Calculated properties

Crystal  Case  Method  Remark  O 1s XPS binding energy shift (initial-state approximation) referenced to the mean of all O sites in the defect-free film [eV]  Initial-state chemical shift of the O 1s XPS binding energy from the same atom's defect-free value [eV]
amorphous InGaZnO$_4$  O atom (bonded to 1 Ga and 3 Zn; 2.95 Å from the defect) at an O vacancy (charge 0; the missing O was bonded to 1 In, 1 Ga and 2 Zn; nearest metals Zn at 1.5 Å, Ga at 2.0 Å, Zn at 2.3 Å, In at 2.9 Å and Ga at 3.3 Å)  r2SCAN meta-GGA  not checked against measurements; a learned potential made the glass; with the core hole its sign may differ  1.16  0.38